Computed values

| Crystal | Space group | System | Theory | Remark | Result |
|---|---|---|---|---|---|
| bilayer of GaSe-type GaInS2 (S-Ga-In-S from the bottom) on HfSe2 in AbC AbbA stacking | - | site order bottom to top, uppercase = anion, coherently strained layers | r2SCAN+rVV10 | not checked against measurements | d_int (distance between the layers' facing atomic planes) 3.094 Å; electrostatic potential jump from the vacuum below to the vacuum above -365.4 mV; frequency of the shearing vibration between rigid layers 15.7 cm^-1; interlayer breathing frequency ω_LB in the rigid-layer model 27.3 cm^-1; sheet density of electrons donated by the lower layer to the upper layer 0.10 ×10¹² cm⁻² |
| SiH2I2* → SiHI2* + H* step on Co/Si-terminated CoSi(100) carrying 1.3 preadsorbed N,N'-diisopropylacetamidinate (iPr-amd) ligands per nm² | - | 1.56 nm² cell, iPr-amd: N,N'-diisopropylacetamidinate | harmonic transition-state theory on optB88-vdW//rev-vdW-DF2 | the same calculation in rev-vdW-DF2 missed its lab check on clean surfaces' barriers; a bond is so stretched that an adsorbate may be little more than its pieces | log10(k_rev/s⁻¹) at 300 °C, per site at unit coverages 6.0 |
| cobalt metal (Co) | Fm-3m | tin impurity atom on the (111) facet, Sn substituting for a mid-terrace surface Co atom on unreconstructed vicinal (332), close-packed B-type steps (triangular microfacet), terrace width 11.3 Å, one Sn per 7.3 Å of step | DFT (PBEsol) | - | Δz above the unrelaxed top layer of the terrace 0.64 Å; shortest Sn-Co interatomic distance 2.59 Å |
| the reaction Al(CH3)2Cl* → Al(CH3)2* + Cl* on Al/Co-terminated CoAl(110) precovered with 14.3 Al per nm² | - | 0.91 nm² cell | r2SCAN+rVV10//rev-vdW-DF2 | this method puts whole depositions too far uphill; it may split as it lands; an adsorbed state may be short-lived; the slab's lower magnetic state isn't used | ΔE of reaction with adsorbates at infinite separation 0.26 eV |
| bare Rh(111) substrate | - | ordered monolayer of the carboxylic acid C13H23F3O2 (R-COOH → RCOO* + ½ H2, R = 12,12,12-trifluorododecyl), surface density 4.02 molecules per nm², 1 in each cell | r2SCAN+rVV10 on rev-vdW-DF2 geometries | not checked against measurements | ΔE_rxn per molecule (vs uncoated surface + gas, negative if favourable) -2.09 eV; WF of the uncoated surface 5.24 eV |
| adsorbate-free Ta(110) | - | Cl atom (bonded to Si, and to 3 Ta of the surface) of intact adsorbed SiMe3Cl, adsorbed at a surface density of 0.81 × 10¹⁴ per cm² | RPBE ΔSCF on r2SCAN+rVV10 geometries | not checked against measurements; at best metastable, as a reacted form is lower | core-level Cl 2p3/2 binding-energy shift (relative to Cl bonded to Si in gaseous SiMe3Cl, after adding the adsorbate-free surface's work function) 0.29 eV |
| polar orthorhombic (Pca21) ZrO2 with Sr on 6.25% of the cation sites and compensating vacancies on 3.12% of the O sites | - | (111) film at -2% biaxial strain, one quasi-random Zr30Sr2O62 cell, lowest unconstrained path found for polarization reversal in 32 formula units | DFT (LDA) | not checked against measurements; the path passes a structure below both polar states | polarisation switching barrier 27.3 meV per formula unit |
| shorted MIM capacitor with a wurtzite Al0.67Sc0.33N(0001) dielectric and Mo(110) electrodes | - | 8 cation planes thick, ordered alloy with zigzag chains of the rarer cation, bcc Mo strained to fit the film, abrupt single-domain model, with 1/3 N removed for each outermost cation at its top interface, polarized toward the top interface, at the interface that the polarization points away from | r2SCAN+rVV10 | not checked against measurements | areal density of contacts between nitrogen in the film and molybdenum in the electrode 19.3 per nm²; shortest N(film)–Mo(electrode) distance 2.07 Å; mean interfacial bond length between film N and electrode Mo 2.33 Å; areal density of contacts between aluminum in the film and molybdenum in the electrode 13.3 per nm²; shortest Al(film)–Mo(electrode) distance 2.66 Å; mean interfacial bond length between film Al and electrode Mo 2.92 Å |
| the gas-phase reaction CH2CHNCCH2 → CH2CNH + C2H2 | - | - | PBE0-D3(BJ) | - | size of the transition state's single imaginary frequency 1540 cm^-1; C-H bond length in the transition state (breaking bond) 1.288 Å; C-N bond length in the transition state (breaking bond) 2.234 Å; TS N···H distance (bond formation) 1.428 Å |
| amorphous In-Ga-Zn oxide (In:Ga:Zn = 2:1:3) | - | O atom (bonded to 3 In; to 3 In and 1 Zn without the defect; 3.31 Å from the defect) at an O vacancy (charge +2; the missing O was bonded to 3 In and 1 Zn; nearest metals Zn at 2.1 Å, In at 2.2 Å, In at 2.4 Å, In at 2.6 Å and In at 3.5 Å) | LAK on r2SCAN geometries | such values missed their lab check; a learned potential made the glass; includes a lasting rearrangement of the glass | ¹⁷O quadrupole coupling C_Q (eQV_zz/h) 4.05 MHz |
| adsorption of CH4 on fluorinated wurtzite ZnO(0001) carrying 5.6 bridging F per square nanometre | - | non-dissociative adsorption, θ = 0.92 nm⁻² | r2SCAN+rVV10 | the slab has an unscreened polarization field | deformation energy of the surface 0.01 eV; distortion energy of the adsorbate, E_dist,ads 0.01 eV; interaction energy between the deformed adsorbate and the deformed surface -0.37 eV; nonlocal dispersion contribution to the adsorption energy -0.14 eV; adsorption-induced change in zero-point energy 0.03 eV; ω_max of the adsorbate (harmonic) 3134 cm^-1 |
| AlCl on RhAl(110), Al/Rh-terminated, precovered with AlCl at 4.9 nm⁻² | - | slab cell with a surface area of 1.01 nm² | r2SCAN+rVV10//rev-vdW-DF2 | the same calculation in rev-vdW-DF2 missed its lab check on clean surfaces | E_ads (negative if bound) -3.48 eV; E_ads − E_ads(clean surface), positive if weaker 0.09 eV |
| monoclinic HfO2 | P21/c | W on Hf's site next to Zr on Hf's site, charge 0, spin 1, about C1 symmetry, nucleus: Zr with 7 O at 2.04 to 2.27 Å, part of the defect, 3.91 Å from the atom with the most spin | r2SCAN on HSE06 geometries | hardly checked against measurements for such a metal; the isotropic part lacks core polarization; in a test radical the isotropic part was over 25% off the all-electron value | b(⁹¹Zr) (axial hf coupling, A∥ = a + 2b) 0.35 MHz |
| (10-10) surface of AlN with one NH2 group bound to each outermost aluminum atom and one hydrogen atom to each outermost nitrogen atom | - | Si atom (in C4H13N2Si; bonded to H and 2 N, and to N of the surface) of the adsorbed product of the step N-H* + SiH(NMe2)3 → N-SiH(NMe2)2* + HNMe2, adsorbed at a surface density of 1.08 × 10¹⁴ per cm² | r2SCAN+rVV10 | the product may have lower forms | length of the Si–H bond 1.49 Å; minimum Si–N bond length 1.72 Å; maximum Si–N bond length 1.73 Å; Si–N bond length to the surface 1.71 Å; vertical offset Δz from the highest non-H atom of the pre-adsorption surface 1.6 Å |
| rhenium (Re) | P63/mmc | beryllium on a lattice site (Be_Re) | RPBE on r2SCAN geometries | not checked against measurements | solution energy of Be relative to bulk Be 0.67 eV |
| an O vacancy near the interface of SiO2 on the polar faces of 4H-SiC (model 3) | - | 1.9 Å into the amorphous SiO2 from interface 1, the Si face, (0001), of 4H-SiC against SiO2, total charge 0, reaction: Si-Si + H2 → Si-H + H-Si | DFT (r2SCAN) | one path at one site in one model; not checked against measurements | apparent activation energy relative to the separated neutral site and gas-phase H2 1.78 eV; E_FS relative to neutral site + H2(g) -0.81 eV |
| pristine C54 TiSi2(001) | - | N atom (in C6H18HfN3; bonded to 2 C and Hf) of reacted HfCp(NMe2)3 (split into C6H18HfN3 (on Si and Ti) and C5H5 (on Ti)), adsorbed at a surface density of 0.64 × 10¹⁴ per cm² | r2SCAN ΔSCF on r2SCAN+rVV10 geometries | not checked against measurements; the thin slab distorts; the surface is metastable, as it has a lower form; other products may be lower; the hole is probably overscreened in this small cell; a charge-transfer final state, so the main line may lie higher | core-level N 1s binding-energy shift (relative to N bonded to 2 C and Hf in gaseous HfCp(NMe2)3, a mean over 3 such atoms, after adding the adsorbate-free surface's work function) -0.97 eV; final-state (screening) part of the N 1s shift (relative to N bonded to 2 C and Hf in gaseous HfCp(NMe2)3, a mean over 3 such atoms, after adding the adsorbate-free surface's work function) -1.71 eV |
| α-cristobalite SiO2(101) with 4.9 single silanols per nm² | - | gain peak (mostly the O-H stretch of OH bonded to Si) in the infrared difference spectrum (after less before, reacting groups only, field normal to the surface, 20 cm-1 line width) of the step Al-O-H* + HfCl4 → Al-O-HfCl3* + HCl (earlier: AlMe3 monomer binds at O-H and loses Me as CH4, then H2O replaces the grafted group's Me with OH, releasing CH4 (twice)), 1.6 nm² cell | r2SCAN+rVV10 | such values missed their lab check in r2SCAN+rVV10; the product may have lower forms | harmonic frequency 3818 cm^-1 |
| alpha-Al2O3 | R-3c | Cr on Al's site, charge +2, spin 1/2, about C1 symmetry, nucleus: Cr with 6 O at 1.68 to 1.98 Å, part of the defect and with the most spin | hybrid DFT (HSE06) | transition-metal guests' couplings missed their lab check; the orbital term is left out, and may be large | Fermi contact hyperfine coupling of ⁵³Cr 28.7 MHz; b(⁵³Cr) (hyperfine convention A∥ = a_iso + 2b) 26.1 MHz |
| α-gallium(III) nitride | - | phosphorus interstitial (P_i), neutral defect, S = 1/2, concentration 1 × 10²⁰ cm⁻³, directionally averaged | PBEsol (partly with r2SCAN force constants) + T-matrix and Boltzmann transport | the same calculation in r2SCAN missed its lab check; leaves out scattering by the defect's spin or reorientation; from a small supercell, whose images affect the defect strongly | phonon thermal conductivity at 200 K 133 W m-1 K-1; phonon thermal conductivity at 400 K 74.4 W m-1 K-1; phonon thermal conductivity at 600 K 54.2 W m-1 K-1 |
| carborundum (SiC) | F-43m | Al substituting for Si at the C core of a 90° Shockley partial, Burgers vector 1/6⟨112⟩, line along ⟨110⟩, glide plane (111), core structure: glide set, with the double-period reconstruction, one defect per 12.3 Å of line | DFT (r2SCAN) | this method missed its lab check in Si | defect–dislocation interaction energy, attraction counted as positive, Fermi energy 0.52 eV above the valence band edge 0.51 eV; defect–dislocation interaction energy, attraction counted as positive, Fermi energy 1.72 eV above the valence band edge 0.51 eV |
| hydrogen-passivated Si0.5Ge0.5(100)-2×1 surface (one H on each dimer atom) | - | C atom (in C6H18AlN3; bonded to 3 H and N; C-N 1.46 Å; one of 4 alike) of reacted Al(NMe2)3 (inserted into a surface Ge-Si bond), adsorbed at a surface density of 0.82 × 10¹⁴ per cm² | PBEsol ΔSCF on r2SCAN+rVV10 geometries | not checked against measurements; one random arrangement of the alloy; other products may be lower | C 1s XPS chemical shift from C bound to 3 H and one N in gas-phase Al[N(CH3)2]3 -1.31 eV |
| amorphous GaZnO_x (Ga/Zn = 5/1) | - | O atom (bonded to 3 Ga; 3.06 Å from the defect) at an O vacancy holding one H (charge +1; as H on metal; the missing O was bonded to 2 Ga and 1 Zn; nearest metals Ga at 1.7 Å, Zn at 2.0 Å, Ga at 2.5 Å, Ga at 2.8 Å and Ga at 3.2 Å) | HSE06 on r2SCAN geometries | such values missed their lab check; a learned potential made the glass | ¹⁷O quadrupole coupling C_Q (eQV_zz/h) 5.42 MHz |
| a single Ag adatom on Cu(110) under 3% of biaxial tension | - | - | r2SCAN+rVV10 | - | nearest-neighbour distance to Cu at the preferred adsorption site 2.51 Å; adatom z coordinate at its ground-state site, with the clean surface's topmost atom at z = 0 1.35 Å; net atomic charge from Bader analysis at the most stable site -0.07 e; absolute value of the Hirshfeld-projected spin moment on the adatom, most stable site 0.00 μ_B |
| gas-phase dissociation LaCl2(OSiMe3)⁻ → LaCl(OSiMe3) + Cl⁻ | - | - | ωB97M-V//ωB97X-D3(BJ) | not checked against measurements | D(0 K) 2.85 eV |
| amorphous Ga-Zn oxide (Ga:Zn = 1:2) | - | O atom (neighbours Ga at 1.86 Å (which has 4 O), Zn at 2.01 Å (3 O), Zn at 2.05 Å (4 O), Zn at 2.15 Å (4 O); 2.57 Å from the defect) at an O vacancy with one H 3.9 Å away (charge -1; as H on metal; the missing O was bonded to 1 Ga and 3 Zn; the metals nearest to the vacant site are Zn at 1.5 Å, Zn at 1.6 Å, Zn at 1.8 Å, Zn at 2.0 Å and Zn at 3.3 Å) | HSE06 ΔSCF on r2SCAN geometries | not checked against measurements; a learned potential made the glass; metals trap two of the electrons, and in HSE06 such forms are almost never as stable as charge +1; without the cell's charged background, about 0.2 eV higher per unit of positive charge | O 1s XPS binding energy shift vs. the mean over O atoms in the defect-free film 0.14 eV |
| WSe2 | - | recoiling W atom, 2H polytype, bonded to 6 Se, 150-atom cell at 0 K, at r2SCAN+rVV10's lattice, kicked about 3° off the line of one of its bonds, towards that neighbour, 3° from pointing at a bonded neighbour, 131° from the c axis, on a line that passes 0.1 Å from the Se atom 2.5 Å ahead | r2SCAN molecular dynamics | not checked against measurements | stored defect energy after relaxation (17.2 eV PKA) 6.74 eV |
| amorphous InGaZnO4 of low density (4.75 g/cm³) | - | O atom (bonded to 2 In, 1 Ga and 1 Zn; to 1 In, 1 Ga and 1 Zn without the defect; 3.09 Å from the defect) at an O vacancy (charge 0; the missing O was bonded to 2 In and 1 Ga; nearest metals Ga at 1.4 Å, In at 2.0 Å, In at 2.0 Å, Ga at 3.1 Å and Zn at 3.1 Å) | DFT (r2SCAN) | such values missed their lab check; a learned potential made the glass | ¹⁷O quadrupole coupling C_Q (eQV_zz/h) -3.08 MHz; electric-field-gradient (EFG) asymmetry η 0.89 |
| oxygen interstitial near the heterointerface of an amorphous HfO2 film on amorphous In3GaZn2O8 | - | 4.3 Å deep in amorphous In3GaZn2O8 measured from interface 2, +2 state with 1 In and 2 O neighbours, -2 state with 3 In and 1 Zn neighbours | TASK | one site in one model; shallow levels aren't counted; includes a wider rearrangement of the stack | energetically favored charge state with the Fermi level at the top of the valence band of amorphous In3GaZn2O8 0.00 e; q at E_F = E_CBM of amorphous In3GaZn2O8 -2 e |
| Co(CH2CHCH2)(CO)3* on Si-terminated CoSi2(111) precovered by N(CH3)2* at 2.7 nm⁻² | - | slab cell with a surface area of 1.49 nm² | optB88-vdW//rev-vdW-DF2 | the same calculation in rev-vdW-DF2 missed its lab check on clean surfaces | E_ads (negative if bound) -0.93 eV; E_ads − E_ads(clean surface), positive if weaker -0.24 eV |
| reaction Pt(MeCp)(CH3)3(g) + 4 chd(g) → Pt(s) + MeCpH(g) + 4 C6H6(g) + 2 H2(g) + 3 CH4(g) | - | MeCpH: 1-methylcyclopentadiene, chd: 1,3-cyclohexadiene | ωB97M-V with measured sublimation enthalpies | this method missed its lab check | heat of reaction at 298 K (ΔH) -4.68 eV |
| tungsten silicide (WSi2) | I4/mmm | interstitial rhenium diffusion | DFT (r2SCAN) | - | magnetic moment of Re in the lowest-energy state 0 μ_B; ground-state relaxation volume 27.5 Å3; closest Re-Si contact in the lowest-energy structure 2.30 Å; closest Re-W contact in the lowest-energy structure 2.53 Å |